{"compound": "Ti-alloyed polar Pca2₁ HfO2 with Ti on 18.8% of cation sites", "system": "zero external stress, single Hf26Ti6O64 SQS cell, concerted ferroelectric switching by O migration across the cation layers via Pbcm", "method": "HSE06 on r2SCAN+rVV10 geometries", "remark": "not checked against measurements", "barrier height for polarization switching [meV per formula unit]": 145.1}